Computed values

Task: estimate the r²SCAN+rVV10 result for polar orthorhombic (Pca21) Hf0.5Zr0.5O2 with Ge on 6.25% of the cation sites ((111) film at +2% biaxial strain, one quasi-random Hf15Zr15Ge2O64 cell).
Answer: mean Bader charge of Ge 2.52 e, mean Bader charge of Hf 2.73 e, mean Bader charge of Zr 2.69 e and mean Bader charge of O -1.35 e

Task: estimate the r²SCAN+rVV10 result for polar orthorhombic (Pca21) ZrO2 with Ge on 6.25% of the cation sites (clamped to the polar phase's (001) plane at +2% biaxial strain, in its own lowest orientation, one quasi-random Zr30Ge2O64 cell).
Answer: mean Bader charge of Ge 2.52 e, mean Bader charge of Zr 2.69 e and mean Bader charge of O -1.34 e